DFT results

AgLaYAl (space group #216) by MACE-MPA-0 (machine-learned potential) => volume per atom 26 A^3/atom
FeRh2In (space group #166) by AM05+SOC (remark: not the ground state) => net magnetic moment μ 0.0 Bohr magnetons per atom